First-principles data

Formula; Space group; Case; Functional; Remark; Result
Cu₆BSn₂; Fm3̄m; -; r2SCAN+rVV10; doubtful; density of states within about 0.2 eV of the Fermi energy 0.330 states/eV per atom
omega-titanium; -; +0.75% uniaxial strain parallel to [0001]; MEAM (force field); -; lowest zone-centre optic mode frequency (negative when imaginary) 76.22 cm-1
Al4S2Te3Se; P1; -; SCAN+rVV10; doubtful; harmonic average of the effective mass of holes over crystal directions 0.601 m_0
Ba₄MgTe₅; R3̄m; -; PBEsol; -; "harmonic average of the effective mass of holes over crystal directions 0.402 m_0; Hill-averaged shear modulus GH 15.94 GPa; VRH Young's modulus 41.45 GPa; elastic stiffness constant C11 50.48 GPa; elastic stiffness constant C12 25.02 GPa"
Sr₆Ag₃AlSn₂; C2; under uniaxial strain of +2% in the [001] direction, other dimensions fixed; SevenNet-0 (machine-learned potential); without LO-TO splitting; highest phonon wavenumber at q = 0 (without LO–TO splitting) 213 cm-1
Sn₂GePb₉; P3m1; -; PBEsol; -; density of states within about 0.4 eV of the Fermi energy 0.368 states/eV per atom
VAu₄; C2/m; -; HSE06; -; mean atomic volume 17 Å3/atom
WPd₃; I4/mmm; under uniaxial strain of +2% in the [110] direction, other dimensions fixed; r²SCAN; -; lowest zone-centre optic mode frequency (negative when imaginary) 102.3 cm-1
W₄S₅Se₃; P3m1; -; GFN1-xTB (tight binding); doubtful: it relaxed to a cell whose proportions differ from the given one's by over 8%; lowest zone-centre optic mode frequency (negative when imaginary) 16.36 cm-1
LaSb₂O₄Cl; P4/mmm; -; PET-OMat-S+D3(BJ) (machine-learned potential); without LO-TO splitting; highest phonon wavenumber at q = 0 (without LO–TO splitting) 528 cm-1
In₂GaAlSb₃P; P1; -; PBEsol; -; bulk elastic modulus 53 GPa
AgNi₂AlO₄; I4̄2m; +1.2% (110) biaxial strain; r²SCAN; -; "maximum spin magnetic moment on a single atom 1.630 μ_B; E_strain -44.92 meV per atom; mean in-plane stress σ∥ (positive = tensile) -3.452 GPa"